Calculated properties

rev-vdW-DF2 predicts that the conversion of adsorbed CCHCHCHCHCC and adsorbed oxygen into adsorbed CCHCHCCHCC and adsorbed OH on Mo(110) (remark: this method missed its lab check) has an activation energy relative to the separately adsorbed reactants of 1.58 eV.
RPBE//rev-vdW-DF2 gives the surface reaction N2H4(ads) + O(ads) → NH2NH(ads) + OH(ads) on Ru(0001) bearing 5.9 preadsorbed O per nm² (in-plane cell area 1.02 nm²) (remark: a lower minimum lies just before the saddle) an activation energy relative to the separately adsorbed reactants of 0.43 eV.